DFT results

[HSEsol] Ag1 Al1 Cu1 in No. 107: calculated VBM–CBM gap = 0.00 eV
[GGA-PBEsol] Ag2 Ca3 Zn1 in No. 65 (remark: without LO-TO splitting): highest Γ-point phonon frequency = 183 cm⁻¹
[BLYP] Ge in No. 11: electronic density of states near the Fermi level (within about 0.2 eV) = 0.024 states/eV per atom
[GGA-PBEsol] Ir2 Si2 Sr1 in No. 139: lowest zone-center optical phonon frequency (negative if imaginary) = 131.9 cm⁻¹, phonon contribution to the basal-plane electrical resistivity at 300 K = 18.34 uOhm cm, 300 K lattice-scattering resistivity along c = 10.36 uOhm cm, electron-phonon coupling parameter = 0.221, electronic mean free path at T = 300 K = 14.11 nm
[MACE-MPA-0+D3(BJ) (machine-learned potential)] AgNCO in Cmcm, -1% biaxial strain in the (100) plane: volume = 15.5 A^3/atom
[r²SCAN] Se2 Tl1 Y1 in No. 194: calculated VBM–CBM gap = 1.54 eV
[r²SCAN] Al3 Ga2 P3 Sb2 in No. 160: lowest zone-center optical phonon frequency (negative if imaginary) = 41.41 cm⁻¹
[PET-OMAD-S (machine-learned potential)] Cs2Ag2Cd2Te3Se in C2: G_VRH = 10.61 GPa, Hill Young's modulus E_H = 27.61 GPa, isotropic Poisson ratio (VRH) = 0.301, polycrystalline P-wave velocity = 2.449 km/s, transverse acoustic velocity v_T in polycrystalline form = 1.306 km/s, Debye temperature derived from elastic moduli = 138.0 K